1. PdSn in Pnma, r2SCAN structure, axes b < a < c: GGA-PBEsol ballistic conductance per area (across the (001) plane) 0.371 ×10¹⁵ S/m², ballistic conductance per area (across the (100) plane) 0.446 ×10¹⁵ S/m², ballistic conductance per area (across the (010) plane) 0.455 ×10¹⁵ S/m², ballistic conductance per area (across the (110) plane) 0.475 ×10¹⁵ S/m², ballistic conductance per area (across the (101) plane) 0.451 ×10¹⁵ S/m², ballistic conductance per area (across the (011) plane) 0.444 ×10¹⁵ S/m²
2. amorphous Si3N4, surface groups: 4.3 NH2/nm² + 4.3 NH/nm², HfCl4 adsorbed on a full inhibitor layer of 1,2,4-triazole (bound by triazole + NH2* → C2H2N3* + NH3; 3.4 per nm²), in-plane cell area 1.16 nm²: rev-vdW-DF2//r2SCAN+rVV10 (remark: not checked against measurements; one patch of a glass that a learned potential made; the slab has a lower form) molecular adsorption energy (negative if bound) -1.35 eV
3. splitting of surface-bound CCCC into 2 surface-bound C2 fragments on silicon-terminated Mo3Si(110): RPBE//rev-vdW-DF2 (remark: not checked against measurements) reaction energy (each species adsorbed separately) -0.11 eV
4. amorphous InGaZnO4, O atom (bonded to 2 In and 2 Ga; 3.27 Å from the defect) at an O vacancy (charge 0; the missing O was bonded to 1 In, 1 Ga and 2 Zn; nearest metals Ga at 1.5 Å, Zn at 1.7 Å, In at 2.3 Å, Zn at 2.6 Å and Zn at 3.3 Å): HSE06 on r2SCAN geometries (remark: such values missed their lab check; a learned potential made the glass) quadrupole coupling C_Q of ¹⁷O 3.63 MHz